Calculated properties

Lu₂C [No. 166]
functional: DFT (r2SCAN)
total magnetic moment per atom: 0.06 μ_B/atom

ScTi₃S₆ [No. 1]
functional: DFT (PBE)
total magnetic moment per atom: 0.00 μ_B/atom

cubic perovskite calcium zirconate
functional: vdW-DF-cx
total magnetic moment per atom: 0.00 μ_B/atom

La₂OSe₂ [No. 164]
functional: DFT (r2SCAN)
total magnetic moment per atom: 0.00 μ_B/atom

KAgSe [No. 194]
functional: HSEsol
total magnetic moment per atom: 0.00 μ_B/atom

Zr₂VGe₃Sb₃ [No. 129]
functional: DFT (r2SCAN)
total magnetic moment per atom: 0.00 μ_B/atom

Mg₃Fe₂H₁₄ [No. 147]
functional: DFT (r2SCAN)
total magnetic moment per atom: 0.00 μ_B/atom

Cd₂MnUO₆ [No. 15]
functional: r²SCAN+U
remark: the magnetic order is undecided
total magnetic moment per atom: 0.50 μ_B/atom

Cs₃BeHBr₄ [No. 12]
functional: HSE06+D3
total magnetic moment per atom: 0.00 μ_B/atom

PaIrSn [No. 216]
functional: r²SCAN+rVV10
total magnetic moment per atom: 0.00 μ_B/atom

Rb₂LiAgCl₄ [No. 122]
functional: DFT (r2SCAN)
total magnetic moment per atom: 0.00 μ_B/atom

Cs5CuBi2 [R-3m]
functional: DFT (r2SCAN)
total magnetic moment per atom: 0.00 μ_B/atom